We ran r2SCAN on GePN3 (P2_1) and found that its rms vibrational amplitude of N in the a direction at 298 K is 0.074 Å, its rms displacement u_rms of N along [010] at T = 298 K is 0.070 Å and its root-mean-square displacement of nitrogen along the c axis at 298 K is 0.070 Å.
We ran r2SCAN on LaIrP (I4_1md) and found that its root-mean-square displacement of lanthanum along the c axis at 298 K is 0.084 Å, its rms displacement of La perpendicular to c at 298 K is 0.082 Å, its root-mean-square displacement of iridium along the c axis at 298 K is 0.083 Å, its rms displacement of Ir perpendicular to c at 298 K is 0.082 Å, its root-mean-square displacement of phosphorus along the c axis at 298 K is 0.075 Å and its rms displacement of P perpendicular to c at 298 K is 0.089 Å.